DFT results

At the HSE level, a (110)-oriented surface of monoclinic La3IrPt intermetallic [#12] (8.2 Å thick film) shows a calculated E_gap of 0.00 eV.

At the r²SCAN+rVV10 level, a (100)-oriented surface of tetragonal SrMg2Zn2 intermetallic [#139] (13.3 Å thick film) shows a calculated E_gap of 0.00 eV.

At the HSE06+D3(BJ) level, an atomically thin sheet of monoclinic zirconium tantalum tin selenide Zr2TaSnSe8 [#6] (1L) shows a calculated E_gap of 0.00 eV.

According to HSE, a (001)-oriented surface of orthorhombic scandium titanium oxide Sc2TiO5 [#63] (5.0 Å thick film) has a calculated E_gap of 4.56 eV.